Ti2MoC2 (C2/m, no. 12) was studied in r2SCAN, where its mean atoms-in-molecules (AIM) basin volume for Ti equals 9.0 Å3, its mean atoms-in-molecules (AIM) basin volume for Mo equals 17.7 Å3 and its mean atoms-in-molecules (AIM) basin volume for C equals 11.7 Å3.

Within r2SCAN, Mn5Rh (Amm2) is found to have a mean atoms-in-molecules (AIM) basin volume for Mn of 13.2 Å3 and a mean atoms-in-molecules (AIM) basin volume for Rh of 19.4 Å3.

CaYPt2In4 (Amm2) was studied in r2SCAN, where its mean atoms-in-molecules (AIM) basin volume for Ca equals 14.0 Å3, its mean atoms-in-molecules (AIM) basin volume for Y equals 17.0 Å3, its mean atoms-in-molecules (AIM) basin volume for Pt equals 27.4 Å3 and its mean atoms-in-molecules (AIM) basin volume for In equals 23.2 Å3.

Ca2Ag5Au4 (Fmmm, no. 69) was studied in r2SCAN, where its mean atoms-in-molecules (AIM) basin volume for Ca equals 15.1 Å3, its mean atoms-in-molecules (AIM) basin volume for Ag equals 21.6 Å3 and its mean atoms-in-molecules (AIM) basin volume for Au equals 24.8 Å3.

Within r2SCAN, FePd5Se (P4/mmm, no. 123) is found to have a mean atoms-in-molecules (AIM) basin volume for Fe of 10.9 Å3, a mean atoms-in-molecules (AIM) basin volume for Pd of 16.4 Å3 and a mean atoms-in-molecules (AIM) basin volume for Se of 17.0 Å3.

SrCPH6I3 (Pm, no. 6) was studied in r2SCAN, where its mean atoms-in-molecules (AIM) basin volume for Sr equals 20.6 Å3, its mean atoms-in-molecules (AIM) basin volume for C equals 14.5 Å3, its mean atoms-in-molecules (AIM) basin volume for P equals 8.9 Å3, its mean atoms-in-molecules (AIM) basin volume for H equals 8.7 Å3 and its mean atoms-in-molecules (AIM) basin volume for I equals 58.1 Å3.

Within r2SCAN, Ho2Cr2C3 (C2/m) is found to have a mean atoms-in-molecules (AIM) basin volume for Ho of 15.2 Å3, a mean atoms-in-molecules (AIM) basin volume for Cr of 10.7 Å3 and a mean atoms-in-molecules (AIM) basin volume for C of 13.6 Å3.

Within r2SCAN, Sr2Mg2Ni15 (R-3m) is found to have a mean atoms-in-molecules (AIM) basin volume for Sr of 16.1 Å3, a mean atoms-in-molecules (AIM) basin volume for Mg of 5.3 Å3 and a mean atoms-in-molecules (AIM) basin volume for Ni of 14.1 Å3.

Within r2SCAN, GdNiBC (P4/nmm, no. 129) is found to have a mean atoms-in-molecules (AIM) basin volume for Gd of 15.1 Å3, a mean atoms-in-molecules (AIM) basin volume for Ni of 12.0 Å3, a mean atoms-in-molecules (AIM) basin volume for B of 6.5 Å3 and a mean atoms-in-molecules (AIM) basin volume for C of 15.6 Å3.

Within r2SCAN, Yb2Au (Pnma) is found to have a mean atoms-in-molecules (AIM) basin volume for Yb of 20.1 Å3 and a mean atoms-in-molecules (AIM) basin volume for Au of 39.4 Å3.

Within r2SCAN, Sr2Cu4AlSi3 (P-4m2, no. 115) is found to have a mean atoms-in-molecules (AIM) basin volume for Sr of 17.2 Å3, a mean atoms-in-molecules (AIM) basin volume for Cu of 17.3 Å3, a mean atoms-in-molecules (AIM) basin volume for Al of 11.1 Å3 and a mean atoms-in-molecules (AIM) basin volume for Si of 20.1 Å3.

Nb4InSiC2 (P-6m2, no. 187) was studied in r2SCAN, where its mean atoms-in-molecules (AIM) basin volume for Nb equals 13.6 Å3, its mean atoms-in-molecules (AIM) basin volume for In equals 23.2 Å3, its mean atoms-in-molecules (AIM) basin volume for Si equals 18.4 Å3 and its mean atoms-in-molecules (AIM) basin volume for C equals 11.5 Å3.